First-principles data

- 3C-SiC (F-43m), V on C's site, charge +1, 2 unpaired electrons, V relaxed off the site, like an interstitial beside a vacancy, no free-carrier scattering, 1e20 defects/cm³: HSE06 (partly with r²SCAN force constants) + T-matrix and Boltzmann transport (remark: the same calculation in r2SCAN missed its lab check on dopants that give free carriers; the defect's scattering is probably a little low; leaves out scattering by the defect's spin or reorientation) average phonon-defect scattering rate at 2 THz 1.8 ns⁻¹, average phonon-defect scattering rate at 3 THz 87 ns⁻¹, average phonon-defect scattering rate at 4 THz 120 ns⁻¹, average phonon-defect scattering rate at 6 THz 150 ns⁻¹, average phonon-defect scattering rate at 8 THz 230 ns⁻¹, average phonon-defect scattering rate at 12 THz 170 ns⁻¹
- ZnInGaO4 (R3m), B on Ga's site, ordered model, neutral, 1e20 defects/cm³: HSE06 (partly with r²SCAN force constants) + T-matrix and Boltzmann transport (remark: the same calculation in r2SCAN missed its lab check; the real, disordered material conducts heat much less well) average phonon-defect scattering rate at 1.5 THz 2.1 ns⁻¹